Calculated properties

Crystal, Symmetry, System, Functional, Result
ordered W0.6Mo0.4N, #8, +1% biaxial strain parallel to (001), rSCAN, DOS within ~0.2 eV of EF 0.524 states/eV per atom
ordered MgGeP1.5As0.5, #6, uniaxially strained by -1% along [001], DFT-PBEsol, energy relative to the unstrained structure 0.461 meV/atom; uniaxial stress (tension positive) -0.599 GPa
Sn2PtS3Se3, #156, -, r2SCAN+rVV10, direction-averaged hole mass mh (harmonic mean) 1.301 m₀
Zr2Si, Pnma, -, TPSS, DOS within ~0.4 eV of EF 0.978 states/eV per atom